Computed values

1. β-Si3N4(0001) with 6.0 NH2 and 6.0 NH per nm², band of the bend of NH bonded to two Si (mixed with the wag of NH2 bonded to Si; the lower in wavenumber of 2 such; one mode per cell) at the reacting site after the step N-H* + MoCl5 → N-MoCl4* + HCl, 1.5 nm² cell: rev-vdW-DF2 (remark: not checked against measurements; other bonds also changed, which the equation doesn't show; the product may have lower forms; less sure, as it couples to atoms that were held) IR band intensity per simulation cell (electric field along the surface normal) 1.0 km/mol
2. α-cristobalite SiO<sub>2</sub>(101) surface with 4.9 single silanol groups per nm², band of the C-C stretch of CH bonded to two C and Hf (the lower in wavenumber of 2 such; one mode per cell) at the reacting site after the step O-Hf(C5H5)(NMe2)(OH)* + H2O → O-Hf(C5H5)(OH)2* + HNMe2 (earlier: HfCp(NMe2)3 binds at O-H and loses NMe2 as HNMe2, then H2O replaces the grafted group's NMe2 with OH, releasing HNMe2), cell area 1.6 nm²: rev-vdW-DF2 (remark: not checked against measurements; the product may have lower forms) IR band intensity per simulation cell (electric field along the surface normal) 0.2 km/mol